1. rhodium gallium phosphide (RhGa3P2) [Cmc21, No. 36], spin polarization neglected: r²SCAN+rVV10 formation enthalpy -0.54 eV atom⁻¹
2. gamma-germanium(IV) nitride [Fd-3m, No. 227]: r2SCAN ρ 6.56 g/cm³, energy above the convex hull of competing phases 108 meV atom⁻¹, cohesive energy of the solid 4.46 eV atom⁻¹; vs experiment: density = 6.57 g/cm³ (γ, spinel)
3. gallium molybdenum nitride (GaMo3N5) [P21/m, No. 11]: r²SCAN+rVV10 formation enthalpy -0.54 eV atom⁻¹
4. manganese gallium phosphide (Mn2Ga6P) [P4/mmm, No. 123]: r2SCAN volume 21.2 A^3/atom
5. AgFO [P-1, No. 2]: r2SCAN ρ 5.28 g/cm³, energy above the convex hull of competing phases 48 meV atom⁻¹, cohesive energy of the solid 2.91 eV atom⁻¹
6. PtB [P63/mmc]: r2SCAN calculated bandgap energy 0.00 eV
7. sodium cobalt oxide (NaCo2O4) [P21/m, No. 11]: r²SCAN+U net magnetization 0.00 μB per atom
8. cobalt zirconium oxide (Co3ZrO5) [Pc, No. 7]: r²SCAN+U+rVV10 formation enthalpy -2.05 eV atom⁻¹
9. aluminum tungsten oxide (Al2WO6) [Pbcn, No. 60]: r²SCAN+U shear modulus 133 GPa, Young's modulus E 336 GPa
10. rubidium nickel oxide (RbNiO2) [I-42d, No. 122]: r2SCAN ρ 4.59 g/cm³, energy above the convex hull of competing phases 80 meV atom⁻¹, cohesive energy of the solid 4.02 eV atom⁻¹
11. ordered Cs0.25Rb0.75Au [R-3m, No. 166]: r2SCAN volume 35.6 A^3/atom
12. lithium niobium iron phosphide (LiNbFe2P2) [Pmma, No. 51]: r2SCAN max. atomic moment 2.34 μB, saturation magnetisation μ_0M_s 0.00 T, absolute DOS spin polarization at E_F 0.00 %, E(lowest non-FM order) − E(FM) -18.2 meV per magnetic atom
13. gallium nitride (Ga2N) [P3m1, No. 156]: r2SCAN formation enthalpy -0.39 eV atom⁻¹
14. gold tin fluoride (AuSnF3) [P21, No. 4]: r²SCAN+rVV10 ρ 7.97 g/cm³, energy above the convex hull of competing phases 60 meV atom⁻¹, cohesive energy of the solid 4.04 eV atom⁻¹, total DOS at the Fermi energy 0.07 per eV per atom
15. NaInGe [P4/nmm]: HSE06 calculated bandgap energy 0.00 eV
16. thallium cadmium telluride (Tl2Cd3Te4) [Ibam, No. 72], (001) facet: r²SCAN+rVV10 ionization potential (IP) 4.45 eV
17. Mn3Pt [P-4m2]: r2SCAN μ₀M (noncollinearity allowed) 0.00 T, stabilisation of the most favourable collinear or non-collinear magnetic structure with respect to FM 267 meV per magnetic atom
18. FeScTiO5 [P21/c]: r²SCAN+U volume 10.6 A^3/atom
19. Nb-Fe compound Nb5Fe3 [I4/mcm, No. 140]: r2SCAN formation enthalpy 0.13 eV atom⁻¹
20. Mg-Mn-Al compound MgMn2Al [Fm-3m, No. 225]: r2SCAN net magnetization 1.80 μB per atom
21. FIrO3 [P21/c, No. 14]: r²SCAN+rVV10 (remark: the magnetic order is undecided) max. atomic moment 0.51 μB, saturation magnetisation μ_0M_s 0.17 T, absolute DOS spin polarization at E_F 26 %, E(lowest non-FM order) − E(FM) -1 meV per magnetic atom
22. Zr-Ta-Fe compound Zr2TaFe6 [P-3m1, No. 164]: r2SCAN volume 14.4 A^3/atom
23. manganese aluminum germanide (Mn2AlGe2) [P4/nmm, No. 129]: r2SCAN (remark: the magnetic order is undecided) net magnetization 0.13 μB per atom
24. CaFeGe [P4/nmm]: r2SCAN net magnetization 0.00 μB per atom
25. As4BaGe2Rh2 [P-3m1, No. 164]: r2SCAN net magnetization 0.00 μB per atom
26. ZrTa5C2 [C2]: r2SCAN volume 15.7 A^3/atom
27. yttrium copper hafnium oxide (Y2CuHfO6) [P21/c, No. 14]: r2SCAN calculated minimum direct energy gap 1.00 eV
28. Th2W2O7 [Fd-3m]: r2SCAN shear modulus 74 GPa, Young's modulus E 198 GPa
29. Pt-Zn-Sn compound Pt3Zn5Sn2 [P-3m1, No. 164]: r2SCAN net magnetization 0.00 μB per atom
30. samarium silver uranium oxide (SmAgUO5) [P21/c, No. 14]: r2SCAN ρ 7.97 g/cm³, energy above the convex hull of competing phases 15 meV atom⁻¹
31. K4CdO3 [Imm2], (011) surface: r²SCAN+rVV10 (remark: may be polar) specific surface energy 0.36 J/m2
32. barium chromium molybdenum telluride (BaCrMoTe4) [P1, No. 1]: r2SCAN formation enthalpy -0.81 eV atom⁻¹